Computed values

crystal  space group  case  measured  functional  remark  result
CuAuF5  C2/c, monoclinic  Li substituting for Cu, site fraction 1/4  -  optB88-vdW  doubtful: the moment doesn't fit the electron count, so bands are partly filled on this k-mesh  total magnetization of the cell 1.22 μ_B; maximum local spin moment 0.409 μ_B
SrCuGaSi2  I-4m2  -  -  HSEsol  -  theoretical E_g 0.00 eV
Ba2MgS2I2  I4/mmm  -  -  WC  -  theoretical E_g 2.22 eV
Ta5S8  C2/m  sheet, 2 layers  -  r2SCAN-L  doubtful  average DOS within approximately ±0.2 eV of the Fermi level 0.297 states/eV per atom
Sr2Ag3GaAl4  P-4m2  -  -  r²SCAN  -  average DOS within approximately ±0.4 eV of the Fermi level 0.429 states/eV per atom
Co11Pd3  P3m1  -  -  DFT-LDA  doubtful: it includes the strain energy of another functional's geometry  E_f 0.09 eV atom⁻¹
H4MnS2Cl2  C2/m, monoclinic  -  -  rev-vdW-DF2  -  maximum local spin moment 4.396 μ_B
TaCu2Zn3  P4/mmm, tetragonal  neutral vacancy on the Zn sublattice (14-fold site), pure-element reservoirs, 24-atom supercell  -  r²SCAN  -  ΔE_f 1.50 eV
ZnCrAlS4  Imma, orthorhombic  neutral Al on the Zn site, periodic cell with 28 atoms  -  PBEsol+DMFT  -  highest long-lived on-site d-electron moment in the paramagnetic (PM) phase 3.443 μ_B; largest instantaneous d-electron local moment 3.613 μ_B
Pt12Sn3Pb  Im-3m, cubic  -  -  r²SCAN  -  cell volume per atom 16.6 Å³/atom
Al2Ge2O7  C2/c, monoclinic  (001) facet, 13.7 Å slab  -  DFT-LDA  doubtful: it includes the strain energy of another functional's geometry  E_surf 1.41 J/m²
Cr2PdTe6  -  neutral vacancy on the Te sublattice in a sheet, pure-element reservoirs, 36-atom supercell  -  optPBE-vdW  doubtful: it includes the strain energy of another functional's geometry  ΔE_f 1.29 eV
KAgF5  C2/m, monoclinic  (100) facet, 12.7 Å slab  -  r²SCAN  -  average distance from each atom to its closest neighbor 2.054 Å; slab thickness between the outermost nuclei 10.95 Å; minimum distance between any two atoms 1.906 Å
Ti2SnPtSe8  C2/m, monoclinic  two-dimensional (2D) nanosheet, number of layers: 2  -  rVV10  -  E_vac − E_F 5.60 eV
Rh7Ni2  P-31m, trigonal  (10-10) facet, 7.9 Å slab  -  GGA-PBEsol  -  E_vac − E_F 4.67 eV
Ca4Zn3In  I4/mmm, tetragonal  (100) facet, 5.2 Å slab  -  r2SCAN+D3(BJ)-ATM  -  theoretical E_g 0.00 eV
BSe  P-3m1, trigonal  two-dimensional (2D) nanosheet, number of layers: 3  -  r2SCAN+D4  -  theoretical E_g 2.51 eV
tetragonal GeS2  I-42d  -  GeS2 (amorphous): optical gap 3.07 eV  optB88-vdW  -  theoretical maximum bandgap in the neighbourhood of the Fermi energy 2.377 eV; theoretical energy separation between the highest filled and lowest empty states 2.377 eV
In3Ga3Se4Te2  Cm, monoclinic  two-dimensional (2D) nanosheet, number of layers: 2  -  DFT-LDA  doubtful  electron affinity (EA) 4.35 eV
Y2FeIr4P3  C222, orthorhombic  -  -  HSE  -  average DOS within approximately ±0.4 eV of the Fermi level 0.220 states/eV per atom; spin polarisation in the vicinity of the Fermi level -9.62 %; maximum local spin moment 3.115 μ_B
B3 MgTe  -  Ga substituting for Mg, site fraction 1/16  -  mBJ  -  total magnetization of the cell 1 μ_B; maximum local spin moment 0.268 μ_B
CaThI6  C2/m  sheet, 1 layer  -  r2SCAN+D3(BJ)  -  E_f -1.75 eV atom⁻¹
V4C2PS  P-6m2, hexagonal  N substituting for C, site fraction 1/8  -  BEEF-vdW  -  substitution energy E_sub -0.58 eV
CaYS2  P63/mmc  (11-20) surface, 7.7 Å film  -  HSE  -  average DOS within approximately ±0.2 eV of the Fermi level 0.554 states/eV per atom
CuBSSe  Cc, monoclinic  Sb substituting for S, site fraction 1/10  -  r²SCAN  -  a-axis lattice constant 7.313 Å; lattice parameter b 7.330 Å; c lattice constant 5.926 Å; mean dopant-site bond length (CN = 2) 2.232 Å; lattice volume change on a per-atom basis 2.337 %
Zr8Au  I4/mmm, tetragonal  (001) facet, 8.4 Å slab  -  MACE-MPA-0 (machine-learned potential)  -  E_surf 1.47 J/m²
CaCdNb4O12  C2/m, monoclinic  -  -  r²SCAN  doubtful  m_h* (harmonic average over directions) 1.851 mₑ
YMnAu4  P4/mmm, tetragonal  -  -  MACE-MPA-0 (machine-learned potential)  -  Voigt–Reuss–Hill shear modulus 33.19 GPa; modulus of elasticity (Hill average) 89.97 GPa; elastic modulus C11 121.2 GPa; elastic modulus C12 89.65 GPa; elastic modulus C13 85.80 GPa; elastic modulus C33 184.0 GPa
HfZr2S3Se3  Cm, monoclinic  -  -  HSE06+D3  -  theoretical E_g 1.28 eV
AgC4N3  Ima2, orthorhombic  two-dimensional (2D) nanosheet, thickness 1 layer  -  r2SCAN+D4  -  m_h* (harmonic average over directions) 1.163 mₑ
Ta4AlSi  I422  (100) surface, 9.3 Å film  -  HSE  -  E_vac − E_F 3.66 eV
SiSe2  P21/c  Rh substituting for Si (site 2 of 2), 1 in 8  -  HSE06+D3(BJ)  -  substitution energy E_sub 1.93 eV